Computed values

* Ir(111) slab with a p(2×2) array of O adatoms in threefold fcc positions (¼ monolayer), surface Ir atom (bonded to H and 12 Ir; 3.5 Å below the adsorbate-free surface's top heavy atom) beside reacted Ta(NMe2)5 (split into C10H28N5Ta (on Ir and O) and 2 × H (on Ir)), coverage 0.98 per nm²: r2SCAN on r2SCAN+rVV10 geometries (remark: other products may be lower) ground-state q_Bader(Ir) 0.06 e, final-state Bader charge of Ir, including the core-hole charge -0.10 e